BaMg5Cu2(100) in Immm; DFT-r2SCAN; surface formation energy 0.75 J m⁻²